First-principles data

- bare NiAl(110), F atom (bonded to Al of the surface) of reacted CF (split into C (on Al and Ni) and F (on Al)), coverage 1.08 per nm²: RPBE ΔSCF on r²SCAN+rVV10 geometries (remark: its lab check passed, but had no case like this; other products may be lower) binding energy Eb of the fluorine 1s level with respect to the Fermi energy after calibration to one experimental line 683.39 eV
- fluorinated monoclinic HfO2(-111) surface (18.3 F/nm²), surface F atom (bonded to Hf; 0.5 Å below the adsorbate-free surface's top heavy atom) beside reacted AlMe3 (split into CH3Al (on F) and C2H6 (with no bond to the surface)), θ = 0.76 nm⁻²: PBEsol ΔSCF on r²SCAN+rVV10 geometries (remark: its lab check passed, but had no case like this; the surface is metastable, as it has a lower form; other products may be lower) F 1s XPS peak position on a binding-energy scale zeroed at the adsorbate-free surface's vacuum level and calibrated with one measured line 691.13 eV
- amorphous SiO2 with 4.1 Si-CH3 groups/nm², F atom (in a molecule with no bond to the surface; bonded to C; one of 3 alike) of intact adsorbed CF3COOH, θ = 0.69 nm⁻²: PBEsol ΔSCF on r²SCAN+rVV10 geometries (remark: its lab check passed, but had no case like this; one small patch, and a learned potential made the glass) F 1s XPS peak position on a binding-energy scale zeroed at the adsorbate-free surface's vacuum level and calibrated with one measured line 693.31 eV
- pristine copper (111) substrate, F atom (in FN; bonded to N) of reacted NF3 (split into FN (on Cu) and 2 × F (on Cu)), θ = 1.14 nm⁻²: PBEsol ΔSCF on r²SCAN+rVV10 geometries (remark: its lab check passed, but had no case like this; other products may be lower) binding energy Eb of the fluorine 1s level with respect to the Fermi energy after calibration to one experimental line 684.30 eV
- bare TiSi2 (001) substrate (C54 phase), F atom (bonded to Si, and to Ti of the surface; one of 2 alike) of intact adsorbed SiF4, θ = 0.64 nm⁻²: r²SCAN ΔSCF on r²SCAN+rVV10 geometries (remark: its lab check passed, but had no case like this; the thin slab distorts; the surface is metastable, as it has a lower form; a bond of the surface opens) binding energy Eb of the fluorine 1s level with respect to the Fermi energy after calibration to one experimental line 685.82 eV
- bare amorphous Al2O3, F atom (bonded to H, and to Al of the surface; donating an H bond to O) of intact adsorbed HF, coverage 0.90 per nm²: r²SCAN ΔSCF on r²SCAN+rVV10 geometries (remark: its lab check passed, but had no case like this; one small patch, and a learned potential made the glass; at best metastable, as a reacted form is lower) F 1s XPS peak position on a binding-energy scale zeroed at the adsorbate-free surface's vacuum level and calibrated with one measured line 692.58 eV
- bare Ir(111), F atom (bonded to C) of intact adsorbed CF, coverage 0.98 per nm²: RPBE ΔSCF on r²SCAN+rVV10 geometries (remark: its lab check passed, but had no case like this) binding energy Eb of the fluorine 1s level with respect to the Fermi energy after calibration to one experimental line 685.72 eV
- clean, distorted cubic TaN(100) surface, F atom (bonded to Ta of the surface; one of 3 alike) of reacted ClF3 (split into Cl (on Ta) and 3 × F (on Ta)), θ = 0.65 nm⁻²: RPBE ΔSCF on r²SCAN+rVV10 geometries (remark: its lab check passed, but had no case like this; the thin slab distorts; the surface is metastable, as it has a lower form; the slab is probably too thin, so it may be 0.4 eV off; other products may be lower) binding energy Eb of the fluorine 1s level with respect to the Fermi energy after calibration to one experimental line 684.23 eV
- Si(100)-(2×1), with one Cl on each dimer atom, F atom (in CF2; bonded to C; one of 2 alike) of reacted CF2 (inserted into a surface Si-Si bond), coverage 0.85 per nm²: r²SCAN ΔSCF on r²SCAN+rVV10 geometries (remark: other products may be lower) F 1s XPS peak position on a binding-energy scale zeroed at the adsorbate-free surface's vacuum level and calibrated with one measured line 691.44 eV
- bare RuAl(110), F atom (bonded to Ti) of intact adsorbed TiF4, coverage 1.00 per nm²: RPBE ΔSCF on r²SCAN+rVV10 geometries (remark: its lab check passed, but had no case like this) binding energy Eb of the fluorine 1s level with respect to the Fermi energy after calibration to one experimental line 683.94 eV
- pristine ruthenium (0001) substrate, F atom (in F5W; bonded to W, and to Ru of the surface; F-W 1.97 Å, F-surface Ru 2.21 Å; one of 2 alike) of the adsorbed product of the step WF6 → WF5* + F*, θ = 0.99 nm⁻²: PBEsol ΔSCF on r²SCAN+rVV10 geometries (remark: its lab check passed, but had no case like this; the product may have lower forms) binding energy Eb of the fluorine 1s level with respect to the Fermi energy after calibration to one experimental line 684.49 eV
- fluorinated (111) surface of cubic bixbyite Y2O3 with 9.3 F atoms per nm², surface F atom (bonded to 3 Y; 0.3 Å below the surface's top heavy atom; one of 15 alike): r²SCAN ΔSCF on r²SCAN+rVV10 geometries (remark: its lab check passed, but had no case like this; one of several forms of this termination) binding energy Eb of the fluorine 1s level with respect to the vacuum level on a scale anchored to one measured peak 689.66 eV
- Si0.5Ge0.5(100)-(2×1) with the dangling bond of every dimer atom saturated by one H, F atom (in C4F6; bonded to C; F-C 1.34 Å; one of 3 alike) of reacted hexafluorobutadiene (inserted into a surface Ge-Si bond), θ = 0.82 nm⁻²: PBEsol ΔSCF on r²SCAN+rVV10 geometries (remark: its lab check passed, but had no case like this; one random arrangement of the alloy; other products may be lower) F 1s XPS peak position on a binding-energy scale zeroed at the adsorbate-free surface's vacuum level and calibrated with one measured line 692.00 eV
- β-Si3N4(0001) with 6.0 F and 6.0 NH per nm², F atom (bonded to N of the surface) of reacted F2 (split into F (on N) and F (on Si)), θ = 0.67 nm⁻²: r²SCAN ΔSCF on r²SCAN+rVV10 geometries (remark: its lab check passed, but had no case like this; other products may be lower; less sure, as electrons probably drifted into a level that the hole pulls down) F 1s XPS peak position on a binding-energy scale zeroed at the adsorbate-free surface's vacuum level and calibrated with one measured line 690.77 eV
- amorphous SiO2/amorphous InGaZnO4 heterostructure, added F atom (bonded to 1 Zn at 1.92 Å and 1 In at 2.16 Å with an angle of 143°; 1.4 Å into the amorphous InGaZnO4 from the interface) at an O vacancy with added 2 F (charge 0; 1.3 Å into the amorphous InGaZnO4 from the interface) in a stack: HSE06 ΔSCF (remark: atoms' shifts narrowly missed their lab check; one small model of the interface) EB(F 1s) with respect to the VBM of a-InGaZnO4, calibrated with a single experimental peak 682.01 eV
- β-Ga2O3 (010) surface without adsorbates, F atom (in C5HF6O2; bonded to C; F-C 1.33 Å; one of 3 alike) of reacted hexafluoroacetylacetone (enol) (split into C5HF6O2 (on Ga and O) and H (on O)), θ = 0.73 nm⁻²: PBEsol ΔSCF on r²SCAN+rVV10 geometries (remark: its lab check passed, but had no case like this; the surface is metastable, as it has a lower form; other products may be lower) F 1s XPS peak position on a binding-energy scale zeroed at the adsorbate-free surface's vacuum level and calibrated with one measured line 694.15 eV
- bare non-crystalline InGaZnO4, F atom (bonded to Si, and to Ga of the surface) of intact adsorbed SiF4, θ = 0.86 nm⁻²: HSE06 ΔSCF on r²SCAN+rVV10 geometries (remark: its lab check passed, but had no case like this; one small patch, and a learned potential made the glass) F 1s XPS peak position on a binding-energy scale zeroed at the adsorbate-free surface's vacuum level and calibrated with one measured line 691.50 eV
- 4H-SiC(0001) with a full monolayer of hydrogen atop the surface silicon atoms, F atom (bonded to Si of the surface; accepting an H bond from F) of reacted XeF2 (split into Xe (with no bond to the surface), HF (with H from the slab, with no bond to the surface) and F (on Si)), θ = 1.02 nm⁻²: r²SCAN ΔSCF on r²SCAN+rVV10 geometries (remark: its lab check passed, but had no case like this; other products may be lower) F 1s XPS peak position on a binding-energy scale zeroed at the adsorbate-free surface's vacuum level and calibrated with one measured line 691.36 eV
- pristine molybdenum (110) substrate, F atom (bonded to Mo; one of 2 alike) of intact adsorbed MoF6, θ = 0.89 nm⁻²: r²SCAN ΔSCF on r²SCAN+rVV10 geometries (remark: its lab check passed, but had no case like this; at best metastable, as a reacted form is lower; a charge-transfer final state, so the main line may lie higher) binding energy Eb of the fluorine 1s level with respect to the Fermi energy after calibration to one experimental line 683.88 eV
- AlN(0001) with 75% NH2 and 25% NH3 on the top-layer Al sites, F atom (in C4HF5; bonded to C; F-C 1.32 Å; one of 2 alike) of reacted hexafluorobutadiene (split into C4HF5 (with H from the slab, on N) and F (with no bond to the surface)), θ = 1.00 nm⁻²: PBEsol ΔSCF on r²SCAN+rVV10 geometries (remark: its lab check passed, but had no case like this; the slab has an unscreened polarization field; the slab's own field lowers the top's lines by roughly 0.55 eV against the substrate's; other products may be lower) F 1s XPS peak position on a binding-energy scale zeroed at the adsorbate-free surface's vacuum level and calibrated with one measured line 691.94 eV
- gaseous titanium tetrafluoride (TiF4), F atom (bonded to Ti; one of 4 alike), isolated-molecule calculation: RPBE ΔSCF on r²SCAN+rVV10 geometries binding energy Eb of the fluorine 1s level with respect to the vacuum level on a scale anchored to one measured peak 692.62 eV, F 1s core-level shift (CLS) from the line of F bound to H in gas-phase HF -1.69 eV
- Si(001)–SiO2 interface, added F atom (bonded to 1 Si at 1.59 Å; at the interface) at a Si dangling bond (backed by two Si and one O) with added F (charge 0; 0.7 Å into the Si from the interface) in a stack: PBEsol ΔSCF on HSE06 geometries (remark: atoms' shifts narrowly missed their lab check; one small model of the interface) F 1s peak position in binding energy (zero at the Si VBM, one-point experimental calibration) 685.69 eV
- amorphous Al2O3 on bixbyite In2O3(001), added F atom (bonded to 1 Al at 1.74 Å; 1.5 Å into the amorphous Al2O3 from the interface) at an O vacancy with added 2 F (charge 0; 0.8 Å into the amorphous Al2O3 from the interface) in a stack: HSE06 ΔSCF (remark: atoms' shifts narrowly missed their lab check; one small model of the interface; includes a wider rearrangement of the stack) core-level F 1s binding energy (from the valence band maximum of bixbyite In2O3, calibrated to one measured line) 682.12 eV
- SiO2/4H-SiC(11-20) interface, added F atom (bonded to 1 Si at 1.58 Å; 0.6 Å into the amorphous SiO2 from the interface) at a Si dangling bond (backed by three C) with added F (charge +1; spin moment 1 μB; at the interface) in a stack: HSE06 ΔSCF (remark: atoms' shifts narrowly missed their lab check; one small model of the interface; the mean of any spin-split line; includes a wider rearrangement of the stack) F 1s core-electron binding energy (CEBE) from the 4H-SiC VBM, with one-line calibration to experiment 684.65 eV
- pristine InP(110), F atom (bonded to P of the surface) of reacted XeF2 (split into Xe (with no bond to the surface), F (on P) and F (on In)), θ = 0.68 nm⁻²: r²SCAN ΔSCF on r²SCAN+rVV10 geometries (remark: its lab check passed, but had no case like this; other products may be lower) F 1s XPS peak position on a binding-energy scale zeroed at the adsorbate-free surface's vacuum level and calibrated with one measured line 690.80 eV
- TiN(111) slab capped by a complete O plane in place of the next N plane, with one O–H bond per three capping O atoms, F atom (in F4S, which has no bond to the surface; bonded to S; accepting an H bond from O; one of 2 alike) of reacted SF6 (split into F4S (with no bond to the surface) and 2 × F (on Ti)), θ = 1.08 nm⁻²: PBEsol ΔSCF on r²SCAN+rVV10 geometries (remark: its lab check passed, but had no case like this; an idealized termination; other products may be lower; a charge-transfer final state, so the main line may lie higher) binding energy Eb of the fluorine 1s level with respect to the Fermi energy after calibration to one experimental line 685.41 eV
- bare NiSi(010), in the setting Pnma, whose b is the shortest axis, F atom (bonded to C; one of 6 alike) of intact adsorbed hexafluorobutadiene, coverage 0.89 per nm²: PBEsol ΔSCF on r²SCAN+rVV10 geometries (remark: its lab check passed, but had no case like this; the thin slab distorts; the surface is metastable, as it has a lower form; at best metastable, as a reacted form is lower) binding energy Eb of the fluorine 1s level with respect to the Fermi energy after calibration to one experimental line 686.17 eV
- bare Rh(111), F atom (bonded to S; one of 2 alike) of intact adsorbed SF4, coverage 1.01 per nm²: RPBE ΔSCF on r²SCAN+rVV10 geometries (remark: its lab check passed, but had no case like this) binding energy Eb of the fluorine 1s level with respect to the Fermi energy after calibration to one experimental line 684.70 eV
- fluorinated (110) surface of rutile TiO2 with 5.2 terminal and 5.2 bridging F atoms per nm², surface F atom (bonded to Ti; level with the surface's top heavy atom; one of 6 alike): HSE06 ΔSCF on r²SCAN+rVV10 geometries (remark: its lab check passed, but had no case like this; one of several forms of this termination; the surface is metastable, as it has a lower form) binding energy Eb of the fluorine 1s level with respect to the vacuum level on a scale anchored to one measured peak 690.81 eV